Computed values

compound & symmetry & functional & result \\
\hline
HfTiCoCu & F-43m & DFT (r2SCAN) & largest atomic magnetic moment 1.55 Bohr magnetons; spontaneous magnetization 0.02 T; absolute DOS spin polarization at EF 26 % \\
MgTiB4 & P6/mmm & r2SCAN with the coupling to phonons & electronic heat capacity coefficient γel (r2SCAN functional) 2.39 mJ/(mol K²) \\
(001) ZnAl2Te4 surface & I-42m & DFT (r2SCAN) & γ_surf 0.36 J m⁻² \\
NiPdO3 & R-3 & r2SCAN+U & theoretical energy gap 1.71 eV \\